Computed values

crystal	symmetry	method	result
Ta2O3(SeO3)2	P21/c	DFT-r2SCAN	number of 5d electrons per tantalum atom in filled states 2.3; normalized first moment of the occupied Ta 5d projected density of states about the VBM -3.84 eV; number of 4p electrons per selenium atom in filled states 2.0; normalized first moment of the occupied Se 4p projected density of states about the VBM -4.78 eV; number of 2p electrons per oxygen atom in filled states 4.9; normalized first moment of the occupied O 2p projected density of states about the VBM -2.55 eV
ordered ZnGa0.5Al2.5	Cmcm	DFT-r2SCAN	number of 3d electrons per zinc atom in filled states 9.9; EF-referenced center of mass of the occupied Zn 3d partial DOS -7.97 eV; number of 4s electrons per gallium atom in filled states 1.2; EF-referenced center of mass of the occupied Ga 4s partial DOS -6.33 eV; number of 4p electrons per gallium atom in filled states 2.5; EF-referenced center of mass of the occupied Ga 4p partial DOS -3.97 eV